First-principles data

With DFT-PBEsol, we obtain for the (210) surface of CeMgSn (Pnma) an E_vac − EF of 3.74 eV.
With the study of doping limits (r2SCAN+rVV10, against HSE06's band edges), we obtain for cubic Zn3BeSe4 (P-43m, no. 215) a CBM energy minus n-type Fermi-level pinning energy of 0.51 eV.